Computed values

crystal	space group	system	functional	remark	result
hexagonal ZnCuHf	P-6m2, no. 187	neutral Zn antisite on the Cu site, calculated in a cell of 36 atoms	DFT-r2SCAN	-	mean radial displacement of the defect's first coordination shell (positive outward) -0.008 Å; greatest distance moved by any host atom 0.284 Å
orthorhombic AlGa₃Sb₄	C222₁, no. 20	neutral Ga vacancy (site 2 of 2), calculated in a cell of 32 atoms	DFT-r2SCAN	-	mean radial displacement of the defect's first coordination shell (positive outward) -0.255 Å; greatest distance moved by any host atom 0.276 Å
rhombohedral Al₂GaSc₂N₅	R-3m, no. 166	neutral Al antisite on the Ga site, calculated in a cell of 40 atoms	DFT-r2SCAN	-	mean radial displacement of the defect's first coordination shell (positive outward) -0.037 Å; greatest distance moved by any host atom 0.037 Å
tetragonal Sn₃AuPt₄La₂	P-4m2, no. 115	neutral Sn vacancy (5-fold site), calculated in a cell of 30 atoms	DFT-PBEsol	-	mean radial displacement of the defect's first coordination shell (positive outward) -0.239 Å; greatest distance moved by any host atom 0.395 Å
tetragonal Ga₄CuPd₃Y₂	P-4m2, no. 115	neutral Y vacancy, calculated in a cell of 30 atoms	DFT-r2SCAN	-	mean radial displacement of the defect's first coordination shell (positive outward) -0.004 Å; greatest distance moved by any host atom 0.125 Å
trigonal PtRbCsC₂	P3m1, no. 156	neutral Cs antisite on the Rb site, calculated in a cell of 30 atoms	DFT-r2SCAN	-	mean radial displacement of the defect's first coordination shell (positive outward) 0.056 Å; greatest distance moved by any host atom 0.075 Å
monoclinic Ni₄Ru₃Mo	Cm, no. 8	neutral Ru vacancy (next to 3 Mo, 3 Ni and 6 Ru), calculated in a cell of 24 atoms	DFT-r2SCAN	-	mean radial displacement of the defect's first coordination shell (positive outward) -0.041 Å; greatest distance moved by any host atom 0.174 Å
tetragonal Zn₃CuHf₄	P4/mmm, no. 123	neutral Hf antisite on the Cu site, calculated in a cell of 32 atoms	DFT-r2SCAN	-	mean radial displacement of the defect's first coordination shell (positive outward) 0.063 Å; greatest distance moved by any host atom 0.121 Å
AlB2P3	Pmm2	neutral Al vacancy, 48-atom cell	DFT-r2SCAN	-	mean radial displacement of the defect's first coordination shell (positive outward) -0.236 Å; greatest distance moved by any host atom 0.465 Å
Zr3Te2	I4/mmm	neutral Zr vacancy (13-fold site), 25-atom cell	r2SCAN+D3(BJ)	-	mean radial displacement of the defect's first coordination shell (positive outward) -0.042 Å; greatest distance moved by any host atom 0.248 Å
rhombohedral Zn₃Hg₂Se₄Te	R3m, no. 160	neutral Zn antisite on the Te site, calculated in a cell of 40 atoms	DFT-r2SCAN	-	mean radial displacement of the defect's first coordination shell (positive outward) -0.040 Å; greatest distance moved by any host atom 0.075 Å
orthorhombic ZnMn₃F₈	C222, no. 21	neutral F vacancy (site 2 of 3), calculated in a cell of 36 atoms	DFT-HSE06	not the ground state	mean radial displacement of the defect's first coordination shell (positive outward) -0.068 Å; greatest distance moved by any host atom 0.108 Å
hexagonal GaNb₄C₂P	P-6m2, no. 187	neutral C vacancy, calculated in a cell of 32 atoms	DFT-r2SCAN	-	mean radial displacement of the defect's first coordination shell (positive outward) 0.006 Å; greatest distance moved by any host atom 0.036 Å
rhombohedral Zn₃CoMg₂	R-3m, no. 166	neutral Co antisite on the Zn site, calculated in a cell of 24 atoms	DFT-r2SCAN	-	mean radial displacement of the defect's first coordination shell (positive outward) -0.054 Å; greatest distance moved by any host atom 0.086 Å
rhombohedral GaInSeTe	R3m, no. 160	neutral Ga vacancy (next to 1 In and 3 Se), calculated in a cell of 32 atoms	r2SCAN+D3(BJ)	-	mean radial displacement of the defect's first coordination shell (positive outward) -0.464 Å; greatest distance moved by any host atom 1.115 Å
Pb2CdSn2S5	C2/m	neutral Sn-on-Pb antisite, 30-atom cell	DFT-HSE06	-	mean radial displacement of the defect's first coordination shell (positive outward) -0.043 Å
hexagonal ZnMg₇	P-6m2, no. 187	neutral Zn vacancy, calculated in a cell of 48 atoms	DFT-r2SCAN	-	mean radial displacement of the defect's first coordination shell (positive outward) 0.033 Å; greatest distance moved by any host atom 0.039 Å
Ti5NbRu6	Immm	neutral Ti vacancy (site 2 of 3), 24-atom cell	DFT-r2SCAN	-	mean radial displacement of the defect's first coordination shell (positive outward) 0.036 Å; greatest distance moved by any host atom 0.094 Å
orthorhombic SnSiGe₂	C222, no. 21	neutral Si vacancy (site 1 of 2), calculated in a cell of 24 atoms	DFT-r2SCAN	-	mean radial displacement of the defect's first coordination shell (positive outward) -0.129 Å; greatest distance moved by any host atom 0.308 Å
orthorhombic GaPd₂Ba	Pmmn, no. 59	neutral Pd vacancy, calculated in a cell of 32 atoms	DFT-r2SCAN	-	mean radial displacement of the defect's first coordination shell (positive outward) -0.039 Å; greatest distance moved by any host atom 0.135 Å
triclinic Ga₂AsSb	P1, no. 1	neutral Sb vacancy (site 1 of 4), calculated in a cell of 48 atoms	DFT-r2SCAN	-	mean radial displacement of the defect's first coordination shell (positive outward) -0.344 Å; greatest distance moved by any host atom 0.579 Å
tetragonal Cu₃SrO₄	P4/mmm, no. 123	neutral Cu vacancy (site 1 of 2), calculated in a cell of 32 atoms	DFT-r2SCAN	-	mean radial displacement of the defect's first coordination shell (positive outward) 0.207 Å; greatest distance moved by any host atom 0.207 Å
tetragonal GaZn₃O₄	I-42m, no. 121	neutral Ga antisite on the Zn site (site 1 of 2), calculated in a cell of 32 atoms	DFT-r2SCAN	-	mean radial displacement of the defect's first coordination shell (positive outward) 0.249 Å; greatest distance moved by any host atom 0.955 Å
tetragonal Ga₂Cu₂Y	I4/mmm, no. 139	neutral Cu vacancy, calculated in a cell of 25 atoms	DFT-r2SCAN	-	mean radial displacement of the defect's first coordination shell (positive outward) -0.316 Å; greatest distance moved by any host atom 0.352 Å
tetragonal Co₂FeS₄	I4₁/amd, no. 141	neutral S vacancy, calculated in a cell of 28 atoms	DFT-r2SCAN	-	mean radial displacement of the defect's first coordination shell (positive outward) -0.105 Å; greatest distance moved by any host atom 0.372 Å
tetragonal GaIr₄La₂As₃	P-4m2, no. 115	neutral Ir antisite on the La site, calculated in a cell of 30 atoms	DFT-r2SCAN	-	mean radial displacement of the defect's first coordination shell (positive outward) -0.023 Å; greatest distance moved by any host atom 0.271 Å
Ru2Ir9Ni	P4/mmm	neutral Ni-on-Ru antisite, 48-atom cell	DFT-r2SCAN	-	mean radial displacement of the defect's first coordination shell (positive outward) -0.003 Å; greatest distance moved by any host atom 0.035 Å
Ti9ZnIn2	P4/mmm	neutral In vacancy, 24-atom cell	DFT-r2SCAN	-	mean radial displacement of the defect's first coordination shell (positive outward) -0.042 Å; greatest distance moved by any host atom 0.069 Å
Y2Rh3GaGe4	P-4m2	neutral Rh vacancy (4-fold site), 30-atom cell	DFT-r2SCAN	-	mean radial displacement of the defect's first coordination shell (positive outward) 0.062 Å; greatest distance moved by any host atom 0.160 Å
monoclinic Ga₃In₅N₈	Pm, no. 6	neutral Ga antisite on the In site (site 3 of 5), calculated in a cell of 32 atoms	DFT-HSE06	-	mean radial displacement of the defect's first coordination shell (positive outward) -0.134 Å; greatest distance moved by any host atom 0.162 Å
trigonal WTaS₂Se₂	P3m1, no. 156	neutral S antisite on the W site, calculated in a cell of 24 atoms	r2SCAN+D3(BJ)	-	mean radial displacement of the defect's first coordination shell (positive outward) 0.105 Å; greatest distance moved by any host atom 0.187 Å
triclinic In₂CaSr₂As₄	P-1, no. 2	neutral Ca vacancy, calculated in a cell of 36 atoms	DFT-r2SCAN	doubtful: the cell's symmetry or starting geometry may have kept it from a lower structure	mean radial displacement of the defect's first coordination shell (positive outward) -0.214 Å; greatest distance moved by any host atom 1.214 Å